Computed values

ZrTi3Ge2 (Fmm2) by hybrid DFT (HSE06) -> calculated E_g 0.00 eV
orthorhombic barium strontium germanide BaSrGe₃ (Cmcm, no. 63) by SG4 -> calculated E_g 0.00 eV
trigonal barium hafnium manganese oxide Ba₃Hf₂MnO₉ (P3̄m1, no. 164) by LDA+U -> calculated E_g 1.99 eV
rhombohedral vanadium iridium carbide V₂IrC (R3m, no. 160) by PBEsol+DMFT -> calculated E_g 0.00 eV
Au4Si, (110) film, about 8 Å thick, with Cd for the outermost Au by hybrid DFT (HSE06) -> calculated E_g 0.00 eV
cubic CoAsTe (P2₁3, no. 198), (001) face, 8.9 Å thin film by GW (G0W0 from r2SCAN) (remark: doubtful) -> calculated E_g 0.78 eV
TaNb2Co9, (0001) film, about 12 Å thick (on the ordered crystal's own axes), with Pt for the outermost Co by hybrid DFT (HSE06) -> calculated E_g 0.00 eV
monoclinic Cs₂Ga₂As₂O (C2/m, no. 12) by DFT (PBEsol) -> calculated E_g 0.96 eV